Calculated properties

Within PET-MAD-S 1.6 (machine-learned potential), Mg₃Y₃IrZn₂ in P6̄2m, hexagonal is found to have a lowest zone-center optical phonon frequency (negative if imaginary) of 80.57 cm-1.